{"compound": "bare Mo(110)", "system": "reaction MoCp2H2 → MoH(C5H5)2* + H* (MoCp2H2 = bis(cyclopentadienyl)dihydridomolybdenum) at a full inhibitor layer of aniline (bound by aniline → C6H6N* + ½ H2; 2.6 per nm²), 1.54 nm² cell", "method": "optB88-vdW//r²SCAN+rVV10", "remark": "not checked against measurements; a spectator ligand has slipped on or left its metal; the inhibitors move aside, over an unknown barrier", "ΔE_r for forming the adsorbed products from the non-interacting reactants [eV]": 2.23}
{"compound": "the reaction NHCHCHN* → NCHCHN* + H* on Al/Ni-terminated NiAl(110)", "method": "r²SCAN+rVV10//rev-vdW-DF2", "remark": "not checked against measurements", "Δ_rE for separately adsorbed species [eV]": -0.20}
{"compound": "the reaction Ru(EtCp)2* + H* → Ru(EtCp)* + EtCpH* on Ru(10-15)", "system": "EtCpH: 1-ethylcyclopentadiene", "method": "rev-vdW-DF2", "remark": "this method puts whole depositions too far uphill", "Δ_rE for separately adsorbed species [eV]": -2.00}
{"compound": "reaction Ti(CH3CH(CH3)O)3(CH3C(CH3)O)* → Ti(CH3CH(CH3)O)3* + CH3C(CH3)O* on Al-terminated γ-TiAl(110)", "method": "optB88-vdW//rev-vdW-DF2", "remark": "this method puts whole depositions too far uphill", "Δ_rE for separately adsorbed species [eV]": 0.13}
{"compound": "the reaction CHC(C)O* → CCO* + CH* on Rh(211) precovered with 16.9 O per nm²", "system": "1.07 nm² cell", "method": "RPBE//rev-vdW-DF2", "remark": "not checked against measurements; the surface itself rearranges; the layer rearranges into a higher form than its reference, and a lower one may exist; an adsorbed state may be short-lived; the layer rearranges into a lower form than its reference; the layer has a lower arrangement that the search missed; may include a further rebuilding of the surface; the layer is metastable", "Δ_rE for separately adsorbed species [eV]": -0.60}
{"compound": "reaction SiH2I* → SiHI* + H* on Si-terminated ZrSi2(021) (axes c < a < b)", "method": "r²SCAN+rVV10//rev-vdW-DF2", "remark": "not checked against measurements", "Δ_rE for separately adsorbed species [eV]": -0.44}
{"compound": "Si(001)-(2×1):H with rebonded SB steps", "system": "reaction SiHSiH3(g) + H* → SiH2(SiH3)* (insertion in a surface bond) at a surface Si atom that is rebonded to a step, slab model with a 4.73 nm² lateral cell", "method": "rev-vdW-DF2//r²SCAN+rVV10", "remark": "not checked against measurements; a structure isn't fully relaxed", "reaction energy relative to the separated reactants [eV]": -2.84}
{"compound": "dissociation of adsorbed MoO2NCl into adsorbed MoO2Cl and N on Mo/N-terminated β-Mo2N(001)", "method": "optB88-vdW//rev-vdW-DF2", "remark": "this method puts whole depositions too far uphill", "Δ_rE for separately adsorbed species [eV]": -0.29}
{"compound": "transfer of the cyclo[CCHCHCHCH] ligand from adsorbed Ir(cyclo[CCHCHCHCH])(CO)2 to the Al/Ir-terminated IrAl(110) surface to leave adsorbed Ir(CO)2", "method": "RPBE//rev-vdW-DF2", "remark": "this method puts whole depositions too far uphill", "Δ_rE for separately adsorbed species [eV]": 0.29}
{"compound": "amorphous AlN network", "system": "reaction Al-N + HCl → Al-Cl + H-N of one molecule with one Al-N bond, at one 1.86 Å bond picked for a low transition state and for a low product, with the attacked Al bonded to 4 N, and the leaving N to 4 Al at angles of 86°, 107° and 162° to the bond", "method": "r²SCAN+rVV10", "remark": "this method missed its lab check on reaction energies; a learned potential made the glass; other bonds change too; the search is unsure in glasses with a metal; the molecule falls apart with no barrier; the attacked bond doesn't fully break", "reaction energy ΔE referenced to the isolated molecule and the bare glass, negative if favorable [eV]": -0.74}
{"compound": "amorphous Y2O3 network", "system": "reaction Y-O + H2O → Y-OH + H-O of one molecule with one Y-O bond, avg. over 3 typical bond sites", "method": "r²SCAN+rVV10", "remark": "this method missed its lab check on reaction energies; a learned potential made the glass; the search is unsure in glasses with a metal; many such bonds gave no path; at some sites the attacked bond doesn't fully break", "reaction energy ΔE referenced to the isolated molecule and the bare glass, negative if favorable [eV]": -0.85}
{"compound": "native copper oxide modeled as Cu2O(100) with 5.6 bridging OH nm⁻²", "system": "reaction [C2H3O2]* + MoCl5 → Cl* + [C2H3O2]MoCl4* at a full inhibitor layer of acetic acid (bound by AcOH + OH* → C2H3O2* + H2O; 5.6 per nm²), 1.43 nm² of surface per supercell", "method": "optB88-vdW//r²SCAN+rVV10", "remark": "not checked against measurements", "ΔE_r for forming the adsorbed products from the non-interacting reactants [eV]": -0.70}
{"compound": "the reaction Ru(CH3C(CH2)C(CH2)CH2)(CO)3* → Ru(CO)3* + CH3C(CH2)C(CH2)CH2* on Ru/Si-terminated CsCl-type RuSi(110)", "method": "optB88-vdW//rev-vdW-DF2", "remark": "this method puts whole depositions too far uphill", "Δ_rE for separately adsorbed species [eV]": -0.10}
{"compound": "methylated a-SiO2 (SiOCH model) with 2.8 Si-CH3 and 1.4 OH per nm²", "system": "reaction OH* + Si(OH)(OtBu)3 → C12H27O4Si* + H2O (Si(OH)(OtBu)3 = tris(tert-butoxy)(hydroxy)silane), 1.45 nm² of surface per supercell", "method": "ωB97M-V//r²SCAN+rVV10", "remark": "not checked against measurements; one patch of a glass that a learned potential made; the slab may have a lower form", "ΔE_r for forming the adsorbed products from the non-interacting reactants [eV]": -1.03, "ΔE_r for non-interacting reactants going to non-interacting products [eV]": -0.71, "reaction energy from the separated reactants to the separated products, with the surface annealed [eV]": -0.82, "ΔE_des (gaseous product) [eV]": 0.33}
{"compound": "otherwise H-covered 2×1 Ge(001) under an in-plane strain of −1.5%", "system": "reaction Cl* + H* → HCl(g) (recombinative desorption; both atoms leave one Ge atom) with both atoms from the first of two neighbouring top atoms that aren't dimerised (GeH-Cl and GeH-H), slab model with a 2.48 nm² lateral cell", "method": "ωB97M-V//r²SCAN+rVV10 with a CCSD(T) cluster correction", "remark": "not checked against measurements", "reaction energy to the separated products [eV]": 1.59, "ΔE_rxn (adsorbed products, before desorption) [eV]": 1.44, "desorption energy of the volatile product [eV]": 0.15}
{"compound": "the reaction WH2Cp2* + H* → WH2(Cp)* + CpH* on W(110)", "method": "RPBE//rev-vdW-DF2", "remark": "this method puts whole depositions too far uphill", "Δ_rE for separately adsorbed species [eV]": -0.07}
{"compound": "the reaction HCOO* → CO2* + H* on Ir(111) precovered with 13.6 F per nm²", "system": "1.03 nm² cell", "method": "optB88-vdW//rev-vdW-DF2", "remark": "not checked against measurements", "Δ_rE for separately adsorbed species [eV]": 0.31}
{"compound": "clean Cu(111)", "system": "reaction Ru(tmm)(CO)3 → Ru(tmm)(CO)2* + CO* (Ru(tmm)(CO)3 = tricarbonyl(trimethylenemethane)ruthenium) at a full inhibitor layer of 2,2,6,6-tetramethyl-3,5-heptanedione (enol) (bound by Hthd → C11H19O2* + ½ H2; 1.3 per nm²), 1.48 nm² of surface per supercell", "method": "optB88-vdW//r²SCAN+rVV10", "remark": "not checked against measurements; the inhibitors move aside, over an unknown barrier", "ΔE_r for forming the adsorbed products from the non-interacting reactants [eV]": -0.47}
{"compound": "4H-SiC (000-1) surface with the remaining sites H-covered", "system": "reaction BH2* → BH* + H* (decomposition of an adsorbed fragment; the group's H moves to a surface C atom that is two bonds from its site) at two neighbouring top atoms (C-BH2 and bare C), slab model with a 0.98 nm² lateral cell", "method": "HSE06-D3(BJ)//r²SCAN+rVV10", "remark": "not checked against measurements", "net energy change on reaction, ΔE [eV]": -0.07}
{"compound": "Ti(C6H6)(NH3)* fragmentation step giving Ti(NH3)* + C6H6* on a TiN(100) slab with an N/Ti mixed termination", "method": "r²SCAN+rVV10//rev-vdW-DF2", "remark": "this method puts whole depositions too far uphill", "Δ_rE for separately adsorbed species [eV]": 1.80}
{"compound": "surface reaction CH3CH(CH3)NC(CH3)NC(CH2)CH3* → CH3C(CH2)NC(CH3)NC(CH3)CH3* + H* on the Ni-terminated δ-Ni2Si(100) surface (axes b < a < c)", "method": "r²SCAN+rVV10//rev-vdW-DF2", "remark": "not checked against measurements", "Δ_rE for separately adsorbed species [eV]": 0.29}
{"compound": "H-covered Si(001)-2×1", "system": "reaction SiH2(g) + H* → SiH3* (insertion in a surface bond) at a surface Ge atom next to Si, 2.36 nm² cell", "method": "HSE06-D3(BJ)//r²SCAN+rVV10", "remark": "not checked against measurements; a structure isn't fully relaxed", "reaction energy relative to the separated reactants [eV]": -3.15}
{"compound": "a-Si2N2O surface with 1.7 NH2 nm⁻², 3.4 OH nm⁻² and 3.4 NH nm⁻²", "system": "reaction O-H* + Ge2H6 → O-GeH2(GeH3)* + H2, 1.18 nm² of surface per supercell", "method": "optB88-vdW//r²SCAN+rVV10", "remark": "not checked against measurements; its edge-sharing tetrahedra may be unusually reactive; one patch of a glass that a learned potential made; the slab has a lower form", "ΔE_r for forming the adsorbed products from the non-interacting reactants [eV]": -0.43, "ΔE_r for non-interacting reactants going to non-interacting products [eV]": -0.36, "reaction energy from the separated reactants to the separated products, with the surface annealed [eV]": -0.45, "ΔE_des (gaseous product) [eV]": 0.08}
{"compound": "amorphous SiO2 with one OH group per six Si atoms (Si36O75H6 model)", "system": "reaction Si-OH + HF → Si-F + H2O of one molecule with one Si-OH bond, lowest identified by screening such bonds", "method": "rev-vdW-DF2 on r²SCAN+rVV10 geometries", "remark": "the same calculation in r2SCAN+rVV10 missed its lab check on reaction energies; the glass is a bond-switching model", "reaction energy ΔE (from the isolated molecule and bare glass, byproduct released as gas, negative if favorable) [eV]": -0.34}